Sc2AlN3 (Imm2), on the lattice of In2AlN3 by LAK => hole eff. mass (directional harmonic avg.) 2.198 mₑ
O9 Pb1 Sr3 Ti2 (P4/mmm, no. 123) by revPBE+U => hole eff. mass (directional harmonic avg.) 0.545 mₑ